At the GGA-PBEsol level, tetragonal Ba2CaPbTi4O12 [I4/mmm] (remark: doubtful) shows a mh* (harmonic average over directions) of 1.374 m_e.